aqueous cleavage of the Si-Si bond of SiF-Si across the dimer of a nine-atom cage cut from Si(100) and capped with H (a cluster model of silicon) by HF, associative pathway, 3 additional explicit waters, etchant concentration 1 mol/L
functional: r2SCAN-D4/SMD//B3LYP-D4
remark: this method missed its lab check
Δ‡G at 25 °C (greatest increase from the reactants or any preceding local minimum): 69.9 kJ mol⁻¹
log10(k_Eyring/s⁻¹) per bond at 25 °C with 1 mol/L etchant: 0.5

Zr–N bond breaking by HF(aq) aided by H₃O⁺(aq) at an oxidized zirconium nitride surface (cluster model: ZrF₃-NHZr(OH)₃), 1 M pre-complexed etchant, +3 explicit H2O, new metal-ligand bond forms first
functional: PBE0-D3(BJ)/SMD//B3LYP-D4
remark: this method missed its lab check; the metal has fewer neighbors than in many solids, so may react far more easily than its film; the metal may hold too few waters; ωB97M-V's barriers on metals are below measured ones; forms with a further bridge, which can be much lower, were left out
Δ‡G at 25 °C (greatest increase from the reactants or any preceding local minimum): 59.0 kJ mol⁻¹
log₁₀(k_TST/s⁻¹) per bond (25 °C, [preassociated etchant] = 1 M): 2.5

breaking of the Si–O bond in the SiO₂ model compound Si(OH)₃-OSiH₃ by HF combined with ethanoic acid under aqueous conditions, 3 more waters included explicitly, 1 mol dm⁻³ etchant with its components already associated, proceeds associatively, not by the lowest path found
functional: ωB97M-V/SMD//B3LYP-D4
remark: this method missed its lab check
Δ‡G at 25 °C (greatest increase from the reactants or any preceding local minimum): 46.2 kJ mol⁻¹

aqueous cleavage of the Si-H bond of Si-H on the dimer of a nine-atom cage cut from Si(100) and capped with H (a cluster model of silicon) by F⁻, associative pathway, 3 additional explicit waters, etchant concentration 1 mol/L
functional: PBE0-D3(BJ)/SMD//B3LYP-D4
remark: this method missed its lab check; B3LYP-D4 and ωB97M-V disagree, so the saddle may be misplaced; a lower path may exist
Δ‡G at 25 °C (greatest increase from the reactants or any preceding local minimum): 146.2 kJ mol⁻¹
log10(k_Eyring/s⁻¹) per bond at 25 °C with 1 mol/L etchant: -12.8

aqueous cleavage of the Si-O bond of Si(C2H5)(OH)2-OSiH3 (a cluster model of a low-k film or a silane's monolayer) by HF with H3O⁺, with 3 extra water molecules treated explicitly, 1 mol L⁻¹ preassembled etchant, via an associative pathway
functional: LC-ωPBE-D3(BJ)/SMD//B3LYP-D4
remark: this method missed its lab check
Δ‡G at 25 °C (greatest increase from the reactants or any preceding local minimum): 67.8 kJ mol⁻¹
log₁₀(k_TST/s⁻¹) per bond (25 °C, [preassociated etchant] = 1 M): 0.9

the aqueous cleavage of the Si-O bond of Si(OH)3-OPO(OH)2 (a cluster model of phosphosilicate glass) by water (helped by H3PO4), 3 further explicit waters, etchant at 1 mol/L, associative path
functional: PBE0-D3(BJ)/SMD//B3LYP-D4
remark: this method missed its lab check
Δ‡G at 25 °C (greatest increase from the reactants or any preceding local minimum): 53.8 kJ mol⁻¹
log10(k_Eyring/s⁻¹) per bond at 25 °C with 1 mol/L etchant: 3.4

aqueous cleavage of the Si-N bond of Si(OH)3-NHSiH3 (a cluster model of silicon nitride) by HO2⁻ (keeping its O-O bond), associative pathway, 3 additional explicit waters, etchant concentration 1 mol/L
functional: ωB97M-V/C-PCM//B3LYP-D4
remark: this method missed its lab check; ωB97M-V's Si-N barriers are far below those from measured etch rates
Δ‡G at 25 °C (greatest increase from the reactants or any preceding local minimum): 55.4 kJ mol⁻¹
log10(k_Eyring/s⁻¹) per bond at 25 °C with 1 mol/L etchant: 3.1

HCl attack on a GaCl₂(H₂O)-AsH₂ cluster representing GaAs with Ga–As bond rupture in aqueous medium, 1 M pre-complexed etchant, +3 explicit H2O, new metal-ligand bond forms first
functional: ωB97M-V/SMD//B3LYP-D4
remark: this method missed its lab check; the metal has fewer neighbors than in many solids, so may react far more easily than its film; the metal may hold too few waters; ωB97M-V's barriers on metals are below measured ones
Δ‡G at 25 °C (greatest increase from the reactants or any preceding local minimum): 49.2 kJ mol⁻¹
log₁₀(k_TST/s⁻¹) per bond (25 °C, [preassociated etchant] = 1 M): 4.2

Si–O bond-breaking reaction between H₃PO₄ and the borosilicate glass model anion Si(OH)₃-OB(OH)₃⁻ under aqueous conditions, associative pathway, 3 additional explicit waters, etchant concentration 1 mol/L
functional: ωB97M-V/C-PCM//B3LYP-D4
remark: this method missed its lab check
Δ‡G at 25 °C (greatest increase from the reactants or any preceding local minimum): 64.4 kJ mol⁻¹
log10(k_Eyring/s⁻¹) per bond at 25 °C with 1 mol/L etchant: 1.5

aqueous oxidation of the Si-As bond of SiH2(OH)-AsH2 (a cluster model of arsenic-doped silicon) by HO2⁻, stepwise oxidation mechanism, 3 additional explicit waters, etchant concentration 1 mol/L
functional: DLPNO-CCSD(T)/CBS//B3LYP-D4 plus ωB97M-V/SMD solvation
remark: this method missed its lab check
Δ‡G at 25 °C (greatest increase from the reactants or any preceding local minimum): 38.4 kJ mol⁻¹
log10(k_Eyring/s⁻¹) per bond at 25 °C with 1 mol/L etchant: 6.1

breaking of the Si-N bond of the SiN_x model cluster Si(NHSiH₃)₂(OH)-NHSiH₃ by the H₃PO₄/H₃O⁺ pair in water, with 3 extra water molecules treated explicitly, 1 mol L⁻¹ preassembled etchant, via an associative pathway
functional: PBE0-D3(BJ)/SMD//B3LYP-D4
remark: this method missed its lab check; ωB97M-V's Si-N barriers are far below those from measured etch rates
Δ‡G at 25 °C (greatest increase from the reactants or any preceding local minimum): 36.7 kJ mol⁻¹
log₁₀(k_TST/s⁻¹) per bond (25 °C, [preassociated etchant] = 1 M): 6.4

Si–Si bond breaking by HF attack on SiH₂(OH)-SiH₂SiH₃ in water (cluster model for Si), associative pathway, 3 additional explicit waters, etchant concentration 1 mol/L
functional: ωB97M-V/C-PCM//B3LYP-D4
remark: this method missed its lab check
Δ‡G at 25 °C (greatest increase from the reactants or any preceding local minimum): 84.2 kJ mol⁻¹
log10(k_Eyring/s⁻¹) per bond at 25 °C with 1 mol/L etchant: -2.0

aqueous cleavage of the Ge-Ge bond of Ge(GeH3)(OH)2-GeH3 (a cluster model of germanium) by HF with H3O⁺, with 3 extra water molecules treated explicitly, 1 mol L⁻¹ preassembled etchant, via an associative pathway
functional: LC-ωPBE-D3(BJ)/SMD//B3LYP-D4
remark: this method missed its lab check; ωB97M-V's barriers for Ge and SiGe are far above those from measured etch rates
Gibbs free energy barrier at 25 °C (largest rise from the reactants or any preceding minimum, including off-path minima): 163.6 kJ mol⁻¹
log₁₀(k_TST/s⁻¹) per bond (25 °C, [preassociated etchant] = 1 M): -15.9

neutral aqueous hydrolysis of the Si-O bond in the HSQ model cluster SiH₂(OH)-OSiH₃, in pure water, 3 extra waters treated explicitly, associative pathway other than the most favorable one found
functional: LC-ωPBE-D3(BJ)/SMD//B3LYP-D4
remark: this method missed its lab check; the vibrations don't confirm a saddle
Δ‡G at 25 °C (greatest increase from the reactants or any preceding local minimum): 84.9 kJ mol⁻¹

aqueous cleavage of the Si-O bond of Si(CH3)2-O in the ring Si(CH3)2O(SiH2O)2 (a cluster model of a low-k organosilicate) by water, 3 additional explicit water molecules, pure water, direct pathway without an adduct
functional: LC-ωPBE-D3(BJ)/SMD//B3LYP-D4
remark: this method missed its lab check
Δ‡G at 25 °C (greatest increase from the reactants or any preceding local minimum): 133.0 kJ mol⁻¹
decadic logarithm of the Eyring–Polanyi rate per bond in s⁻¹ at 25 °C in neat water: -10.5

water-induced splitting of the Si–N linkage of Si(NH₂)₂F-NHSiH₃ (a molecular model of silicon nitride) in aqueous media, in neat water with 2 additional explicit waters, associative route
functional: DLPNO-CCSD(T)/CBS//B3LYP-D4 plus ωB97M-V/SMD solvation
remark: this method missed its lab check; ωB97M-V's Si-N barriers are far below those from measured etch rates
Δ‡G at 25 °C (greatest increase from the reactants or any preceding local minimum): 80.4 kJ mol⁻¹
decadic logarithm of the Eyring–Polanyi rate per bond in s⁻¹ at 25 °C in neat water: -1.3